DFT results

At the r²SCAN+rVV10 level, AgC<sub>5</sub>O<sub>3</sub>NH<sub>4</sub>S (C2) (remark: without LO-TO splitting) shows a highest Γ-point phonon frequency of 3214 cm-1.